Calculations on In7Au4Sb in Amm2, No. 38 (under uniaxial strain of +1.5% in the [010] direction) with DFT (PBEsol) yield an energy relative to the unstrained cell of 1.116 meV/atom and a uniaxial stress, positive in tension of 0.955 GPa. With GFN1-xTB (tight binding), we obtain for GaIn2N3 in Cm, No. 8 (under uniaxial strain of +2.4% in the [001] direction) an energy relative to the unstrained cell of 2.356 meV/atom and a uniaxial stress, positive in tension of 2.026 GPa. Calculations on Al3CuNiCo in Pm, No. 6 (-0.75% isotropic strain within the (010) plane) with MACE-MPA-0 (machine-learned potential) yield an energy relative to the unstrained cell of 0.767 meV/atom and a mean in-plane stress, positive in tension of -1.330 GPa. With PBE+D3(BJ), we obtain for HgCdCl2Br2 in P21/m, No. 11 (under uniaxial strain of -1.6% in the [010] direction) an energy relative to the unstrained cell of 0.792 meV/atom and a uniaxial stress, positive in tension of -0.532 GPa. Calculations on Cd2SeS in P-4m2, No. 115 (+1.5% isotropic strain within the (001) plane) with Stillinger-Weber (force field) yield an energy relative to the unstrained cell of 3.769 meV/atom and a mean in-plane stress, positive in tension of 1.504 GPa. Calculations on CuPt-ordered Ga2PAs in R3m (+0.8% uniaxial strain along [0001]) with GFN1-xTB (tight binding) yield an energy relative to the unstrained cell of 0.487 meV/atom and a uniaxial stress, positive in tension of 0.848 GPa. With PET-OMat-S (machine-learned potential), we obtain for Ca3AsSb in Pm-3m, No. 221 (under uniaxial strain of +1.2% in the [110] direction) an energy relative to the unstrained cell of 0.659 meV/atom and a uniaxial stress, positive in tension of 0.535 GPa. With PBE+D3(BJ), we obtain for stibnite-type Bi2S3 (+2.4% biaxial (001) strain at constant perpendicular cell length) an energy relative to the unstrained cell of 7.395 meV/atom and a mean in-plane stress, positive in tension of 2.033 GPa.